Calculated properties

Calculations on Au₂Rb₂Cs₂AsP (Pm) with AM05 (remark: doubtful: it includes the strain energy of another functional's geometry) yield a mixing enthalpy with respect to Ama2 CsRbAuP and Ama2 CsRbAuAs of -0.272 meV/atom.